Simulation summary

TaNbCuAl3 in R3m; DFT-PBEsol (remark: without LO-TO splitting); highest zone-center phonon: 547 cm-1